Calculated properties

When Mo(Mg) Σ3 (112)/[1$\bar{1}$0] symmetric tilt grain boundary, bcc Mo host with Mg at the boundary (most stable site, one solute atom per 0.73 nm²) is calculated with r²SCAN, the minimum Mg-Mo distance from the solute is 2.72 Å, the Bader charge of the Mg solute is 1.55 e and the Voronoi volume of the Mg solute is 16.4 Å^3.